DFT results

With r2SCAN+rVV10, we obtain for a Pca2_1 HfO2 (001) slab in vacuum (6 cation layers) (polar c direction, each 52 Å² 1×2 cell carrying 2 OH⁻ on its positive polar surface and as many H⁺ on its negative one, with 1 Ce in place of Hf in the outermost cation plane on the negative side) (remark: not checked against measurements) an average effective coordination number (ECN) of cerium atoms of 5.6, an average length of the bonds formed by cerium of 2.268 Å, an average atoms-in-molecules (AIM) charge on cerium of 2.37 e and a mean bond-vector change far from the dopant atoms of 0.01 Å.